Simulation summary

Formula	Symmetry	Case	Functional	Remark	Substitution energy E_sub [eV]
Ga5N4As	R3m	phosphorus incorporated on the nitrogen sublattice (P(N)) (site 2 of 4), 1-in-16 replacement	N12	doubtful: it includes the strain energy of another functional's geometry	1.1